First-principles data

PBEsol on r2SCAN geometries run on amorphous SiO2 layer between (110)-oriented tungsten electrodes with an additional 1.8 oxygen atoms per square nanometre, mean line of the regular W atoms inside the electrode in a stack (remark: one small model of the interface; the stack has a lower, rebuilt form) finished: site-to-site standard deviation of the initial-state W 4f binding energy shift = 0.02 eV